* Si(001)-(2×1)-H surface with SB steps (rebonded), reaction Si2H6(g) + H* → Si2H5* + H2(g) (exchange with a surface group; the molecule's Si atom gives one of its own H atoms to the leaving group, and takes the surface's) at a surface Si atom that is rebonded to a step, 4.73 nm² cell: HSE06-D3(BJ)//r²SCAN+rVV10 (remark: not checked against measurements) reactant adsorption energy (negative if bound) -0.56 eV, ΔE_rxn from the separated reactants to the separated products -0.49 eV, energy change from separated reactants to products still adsorbed on the surface -0.56 eV, desorption energy of the gaseous product 0.08 eV
* bare monoclinic WO3(001), ligand transfer O* + SF4 → O-SF3* + F*, which hands F to a top W atom (originally bonded to 5 O), 1.08 nm² cell: rev-vdW-DF2//r²SCAN+rVV10 (remark: not checked against measurements) reactant adsorption energy before reaction (negative means binding) -0.76 eV, reaction energy referenced to the separated reactants -0.16 eV, reaction energy from the separated reactants to the product, at the best site found -0.22 eV
* Si3N4 (amorphous, surface F: 4.3 nm⁻², surface NH: 4.3 nm⁻²), etch step (*N)SiF3 + H(g) → *N• + SiHF3(g) (H• breaking the last Si-N back bond, from the Si side; once the site has reacted with 2 HF), at a site with one Si that starts bonded to F at 1.57, F at 1.58, F at 1.58 and N at 1.67 Å, whose 1.67 Å bond breaks, 1.16 nm² cell: r²SCAN+rVV10 (remark: not checked against measurements; one patch of a glass that a learned potential made; one site of one small amorphous model; the surface is metastable, as it has a lower form) E_ads of the reactant (negative if bound) -0.03 eV
* amorphous SiO2 with 4.1 OH per nm², reaction O-H* + SiH2I2 → O-SiHI2* + H2 (first ligand exchange), 1.45 nm² cell: RPBE//r²SCAN+rVV10 (remark: not checked against measurements; one patch of a glass that a learned potential made) E_ads before reaction (negative = bound) 0.21 eV, ΔE_rxn (separated reactants → separated products) -0.42 eV, reaction energy at the best site found, after byproduct desorption and relative to the separated reactants -0.62 eV, relative energy of the adsorbed product state before desorption (separated reactants = 0) -0.43 eV, desorption energy of the gas-phase product 0.00 eV
* Ge(100)-(2×1) passivated with one Cl per dimer atom (two per dimer), etch step H(g) → H (on its neighbour Ge), with the surface's Ge-Ge parted (the first reaction of H• near the Ge-Ge back bond of (*Ge)2(*GeCl)GeCl), 1.28 nm² cell: HSE06-D3(BJ)//r²SCAN+rVV10 with a ωB97M-V cluster correction (remark: not checked against measurements) reactant adsorption energy before reaction (negative means binding) -0.01 eV, reaction energy referenced to the separated reactants -1.06 eV
* GaN(10-10) with adsorbed NH2 (one per top Ga) and H (one per top N), reaction N-H* + Hf(NMe2)4 → N-Hf(NMe2)3* + HNMe2 (first ligand exchange), 0.99 nm² cell: rev-vdW-DF2//r²SCAN+rVV10 (remark: not checked against measurements) reactant adsorption energy (negative if bound) -0.89 eV, ΔE_rxn from the separated reactants to the separated products -0.57 eV, E(separated products, best site found) − E(separated reactants) -0.66 eV, energy change from separated reactants to products still adsorbed on the surface -0.70 eV, desorption energy of the gaseous product 0.13 eV
* Si(001)-(2×1):H surface, apart from the reacting sites, reaction Ge2H6(g) → Ge2H5* + H* (dissociative adsorption; Ge2H5 goes to the Ge atom and H to the Si atom) at the two atoms of one dimer (bare Si and bare Ge), 2.36 nm² cell: rev-vdW-DF2//r²SCAN+rVV10 (remark: not checked against measurements) reactant adsorption energy (negative if bound) -0.50 eV, energy of reaction, from isolated reactants to product -2.15 eV
* (100) face of MgO with no preadsorbed species, etch step CH2F2(g) → CH2F (on 1 Mg and 1 O) + F (on 1 Mg) (CH2F2 breaking its C-F bond), 1.41 nm² cell: rev-vdW-DF2//r²SCAN+rVV10 (remark: not checked against measurements) E_ads of the reactant (negative if bound) -0.31 eV, ΔE_rxn from isolated reactants to product -0.50 eV
* bare AlN(11-20), reaction Mg(C5H5)2(g) → MgC5H5* + C5H5* (dissociative adsorption; MgC5H5 goes to the N atom and C5H5 to the Al atom) at two top atoms that surface each other across a trough (bare Al and bare N), 1.07 nm² cell: ωB97M-V//r²SCAN+rVV10 (remark: not checked against measurements; crowded by its periodic images) reactant adsorption energy (negative if bound) -2.03 eV
* otherwise hydrogen-covered 4H-SiC(000-1), reaction SiH2Cl2(g) → SiH2Cl* + Cl* (dissociative adsorption) at two neighbouring top atoms (bare C and bare C), 0.98 nm² cell: HSE06-D3(BJ)//r²SCAN+rVV10 (remark: not checked against measurements) reactant adsorption energy (negative if bound) -0.53 eV, energy of reaction, from isolated reactants to product -3.26 eV
* clean Si(001) 2×1, reaction SiH4(g) → SiH3* + H* (dissociative adsorption; SiH3 goes to the Sb atom and H to the Si atom) at the two atoms of one dimer (bare Si and bare Sb), 2.36 nm² cell: r²SCAN+rVV10 (remark: not checked against measurements) reactant adsorption energy (negative if bound) -0.22 eV, reaction energy at the most stable site found, from separated reactants to product -0.77 eV
* GaF3(01-12) at its fivefold site, ligand transfer F* + AlCl(CH3)2 → CH3* + AlFCl(CH3), which hands CH3 to a top Ga atom (originally bonded to 5 F), 2.01 nm² cell: HSE06-D3(BJ)//r²SCAN+rVV10 (remark: not checked against measurements) reactant adsorption energy before reaction (negative means binding) -2.21 eV, ΔE_rxn (separated reactants → separated products) -0.35 eV, reaction energy with products still adsorbed, relative to the separated reactants -2.51 eV, product desorption energy 2.16 eV